Calculated properties

When Ta3Nb4Rh in No. 123 is calculated with hybrid DFT (HSE06) (remark: doubtful: it includes the strain energy of another functional's geometry), the formation energy from the elements is -0.16 eV atom⁻¹. When a (10-11)-oriented Ba4Zn2In surface in No. 166 (4.9 Å thin film) is calculated with PET-OMAD-S (machine-learned potential), the surface formation energy is 0.29 J/m². When silver incorporated on the palladium sublattice (site 3 of 4) in TiPd9Al2 in No. 123 (on 1 of 36 sublattice sites) is calculated with hybrid DFT (HSE06), the electronic DOS in a window of about ±0.4 eV centered on the Fermi energy is 0.389 states/eV per atom. We ran DFT (r2SCAN) on XA-type Mn2FeAl and found that its net magnetization is 2.27 μ_B/atom. We ran vdW-DF3-opt1 on Sc4AgCu2Zn in R-3m and found that its electronic DOS in a window of about ±0.4 eV centered on the Fermi energy is 0.914 states/eV per atom. When a neutral interstitial lithium atom in Nb2W2STe7 in No. 156 (36-site supercell) is calculated with r²SCAN+SOC, the electronic DOS in a window of about ±0.4 eV centered on the Fermi energy is 0.426 states/eV per atom. We ran RS-DDH on ruthenium incorporated on the silver sublattice in AgBC4N4 in No. 215 (on 1 of 4 sublattice sites) and found that its theoretical largest eigenvalue gap in the neighborhood of the Fermi level is 5.045 eV, its theoretical HOMO-LUMO gap is 5.045 eV, its net spin magnetisation per cell is 3 Bohr magnetons and its largest atomic spin magnetic moment is 1.942 Bohr magnetons. We ran r²SCAN+SOC on a (010)-oriented NbRuP surface in No. 62 (7.4 Å thin film) and found that its electronic DOS in a window of about ±0.2 eV centered on the Fermi energy is 0.639 states/eV per atom. When a neutral vacant oxygen site (next to 1 Fe and 1 Ti) in Sr3TiFe2O9 in No. 164 (45-atom supercell, referenced to the pure elements) is calculated with optB88-vdW (remark: doubtful: it includes the strain energy of another functional's geometry), the ΔEf is 2.61 eV. We ran DFT (r2SCAN) on a neutral vacant arsenic site in BaHfAs2 in No. 166 (28-atom supercell, referenced to the pure elements) and found that its ΔEf is 3.21 eV. When neutral yttrium on the aluminum site (12-fold site) in YMn2Al5 in No. 139 (32-atom supercell, referenced to the pure elements) is calculated with hybrid DFT (HSE06) (remark: doubtful: it includes the strain energy of another functional's geometry), the ΔEf is 1.38 eV. When tin incorporated on the indium sublattice in MgZr4InC2 in No. 187 (on 1 of 4 sublattice sites) is calculated with OFR2, the electronic DOS in a window of about ±0.4 eV centered on the Fermi energy is 0.534 states/eV per atom.